First-principles data

According to HSE06, BeBaSbH (P3m1, No. 156) (in the SrBeSbH lattice) has a calculated bandgap of 1.89 eV. According to r2SCAN, GaSc2N3 (C2/m, No. 12) has a min. optical phonon freq. at Γ (imag. as negative) of -41.68 cm⁻¹. At the AM05 level, Cu3Ni2Zn (P6/mmm, No. 191) (in the MgNi2Cu3 lattice) shows a DOS near EF (about ±0.2 eV) of 0.510 states/eV per atom and a maximum site-projected spin moment of 0.000 Bohr magnetons. According to r²SCAN+rVV10, VTa5Se4 (Cmmm, No. 65) has a density ρ of 11.23 g/cm³, an average nearest-neighbor distance of 2.686 Å, a lattice constant a of 4.735 Å, a b lattice parameter of 16.77 Å, a unit-cell edge length c of 4.736 Å and a mean Ta–neighbor distance (10 nearest neighbors) of 2.826 Å.